First-principles data

Formula & Method & Specific interfacial energy [J m-2] \\
\hline
F-terminated diamond(001) contacted by Au$_2$Ga & r²SCAN & -3.71 \\
Si(001) contacted by ScIr$_2$ & r²SCAN & -0.67 \\
AlGaSb$_2$(001) contacted by TiN & r²SCAN & 1.60 \\
Si(001) contacted by NiSi$_2$, with Li segregated at the interface & r²SCAN & 0.29 \\